With HISS+SOC, we obtain for an AuRhO2(10-10) slab (space group P63/mmc) (13.3 Å thick layer) (remark: doubtful: it includes the strain energy of another functional's geometry) a surface energy σ of 1.26 J/m2.
With BEEF-vdW, we obtain for BeAg2SnTe2S2 (space group C2) a directional harmonic mean hole mass ⟨1/mh*⟩⁻¹ of 0.210 m_e and an energy relative to the composition-weighted average of BeAg2SnS4 and BeAg2SnTe4 in their I-4 forms of 26.24 meV per atom.
Calculations on the (101) surface of anatase TiO2 (space group I41/amd) (7.0 Å film) with GGA-PBEsol yield a surface energy σ of 0.52 J/m2. Measurements on TiO2 (anatase, I41/amd) find a mean surface energy of 0.7 J/m².
Calculations on a (001) slab of Pd2Au5Ag2 (~8 Å thick, indexed on the ordered crystal's axes) with r²SCAN yield an electron work function of 4.78 eV.
With r²SCAN, we obtain for a Sb_As center in Cu3AsS4 (space group P-43m) (on 1 of 4 sublattice sites) a substitutional energy of -0.28 eV.
With PBEsol+SOC, we obtain for a P_S center (next to 2 Mg and 2 Zn) in MgZn5S3Se3 (space group Cm) (dopant: P, 11.1%) (remark: doubtful: the moment doesn't fit the electron count, so bands are partly filled on this k-mesh) a net spin magnetisation per cell of 0.662 μB, a largest on-site spin moment of 0.145 μB and a largest single-atom μ_orb (magnitude) of 0.003 μB.
Calculations on a neutral v_K center in K2RuF6 (space group P-3m1) (supercell size: 27 atoms) with GGA-PBEsol yield a DOS near EF (about ±0.4 eV) of 0.463 states/eV per atom, a spin polarization near the Fermi level of -99.89 %, a net spin magnetisation per cell of 7 μB and a largest on-site spin moment of 1.410 μB.
With HSE12s, we obtain for a CaZn3Ge2(100) slab (space group C2/m) (7.2 Å thick layer) (remark: doubtful: it includes the strain energy of another functional's geometry) a surface energy σ of 0.81 J/m2.
With r²SCAN+SOC, we obtain for a K2OsO2Cl4(101) slab (space group I4/mmm) (21.7 Å thick layer) an E_vac − E_CBM of 4.40 eV.
With SevenNet-0 (machine-learned potential), we obtain for Sb substituting for Te (next to 2 Ti and 1 Zr) in ZrTiSe3Te (space group Pm) (1 in 4) (remark: doubtful: it includes the strain energy of another functional's geometry) a substitutional energy of 0.95 eV.
With v2-sregTM, we obtain for a PdAuAgCu(110) slab (space group P4mm) (8.1 Å thick layer) (remark: doubtful) a DOS near EF (about ±0.2 eV) of 0.407 states/eV per atom.
With GGA-PBEsol, we obtain for a Ca_Y center (site 1 of 4) in Y4Al4O11 (space group Pm) (on 1 of 8 sublattice sites) (remark: doubtful) a net spin magnetisation per cell of 0.996 μB.
Calculations on a (100) slab of TaWO4 (~8 Å thick ({001} of the parent tetragonal lattice), outermost Ta replaced by Mo) with HSE (remark: doubtful: this k-mesh is coarse for a metal) yield an electron work function of 3.42 eV.
Calculations on an YScCu(110) slab (space group I4mm) (7.0 Å thick layer) with SOGGA yield an electron work function of 3.06 eV.
With HSE, we obtain for FrLiAg2S2 (space group C2/m) an average nearest-neighbor distance around Li (CN = 2) of 2.279 Å and an average nearest-neighbor distance around Ag (CN = 2) of 2.362 Å.
With LDA, we obtain for VCo2 (space group C2/m) a total magnetic moment per atom of 0.41 Bohr magnetons per atom.
Calculations on a CaMnRuGe2(100) slab (space group I-4m2) (4.0 Å thick layer) with GGA-PBEsol yield a DOS near EF (about ±0.2 eV) of 0.527 states/eV per atom, a spin polarization near the Fermi level of 15.35 % and a largest on-site spin moment of 3.489 μB.
With PET-OMAD-S (machine-learned potential), we obtain for a neutral Se_S center (next to 2 Ta and 1 W) in Ta3WS6Se2 (space group Imm2) (supercell size: 24 atoms, reference: pure elements) (remark: doubtful: it includes the strain energy of another functional's geometry) an E_f of 0.47 eV.
Calculations on a neutral Mg interstitial in Mg6GaO8 (space group Fm-3m) (30-atom cell, from the pure elements) with GGA-PBEsol yield an E_f of -7.98 eV.
Calculations on La6Sn3O2 (space group I4/mmm) with SevenNet-0 (machine-learned potential) yield a single-crystal elastic constant C44 of 14.68 GPa, a Voigt-Reuss-Hill Poisson ratio ν_VRH of 0.353, a longitudinal sound speed in the polycrystalline material of 3.575 km s⁻¹, a polycrystalline transverse sound velocity of 1.703 km s⁻¹ and a Debye temperature ΘD from the average sound velocity of 185.0 K.
With r²SCAN, we obtain for BaSrRu2O6 (space group P63/mmc) a volumetric mass density of 6.635 g cm⁻³, an avg. NN distance rNN of 2.155 Å, a length of lattice vector a of 5.678 Å, a c-axis length of 9.378 Å, an average nearest-neighbor distance around Ba (CN = 12) of 2.872 Å and an average nearest-neighbor distance around Sr (CN = 12) of 2.850 Å.
Calculations on a HfNbPd(100) slab (space group P4/nmm) (8.5 Å thick layer) with LDA (remark: doubtful: it includes the strain energy of another functional's geometry) yield a surface energy σ of 2.45 J/m2.
With WC, we obtain for a neutral Cu vacancy in AgCu2 (space group Fd-3m) (24-atom cell) a DOS near EF (about ±0.4 eV) of 0.318 states/eV per atom.
With r²SCAN, we obtain for a neutral Ge_P center in BeGePAs (space group I212121) (supercell size: 64 atoms) a mean radial displacement of the defect's first coordination shell (positive outward) of 0.059 Å and a greatest distance moved by any host atom of 0.125 Å.